Computed values

Within PET-OMAD-S+D3(BJ) (machine-learned potential), lithium tetraselenophosphate [No. 121] is found to have a bulk modulus B of 33 GPa.

Within GGA-PBEsol, a neutral S-on-Se antisite (S_Se) in MgCdSSe [No. 25] (32-atom cell) is found to have an average outward movement of the atoms coordinating the defect site of -0.090 Å and a largest displacement magnitude among host-lattice atoms of 0.099 Å.